Simulation summary

Compound & Case & Method & Remark & Vertical level above valence band of orthorhombic Hf0.5Zr0.5O2 (charge 0 to +1) [eV] & Relaxation energy after the vertical transition (charge 0 to +1) [eV] & Mass-weighted displacement ΔQ between the charge states (+1/0) [amu^½ Å] \\
\hline
O vacancy near the interface of orthorhombic Hf$_{0.5}$Zr$_{0.5}$O$_{2}$(100) on amorphous SiO$_{2}$ & 0.3 Å into the orthorhombic Hf0.5Zr0.5O2 from interface 1, at a site bonded to 1 Hf + 1 Si + 1 Zr & DFT-HSE06 & one site in one model; a metastable level; this method missed its lab check; includes rebonding & 0.69 & 2.38 & 13.3 \\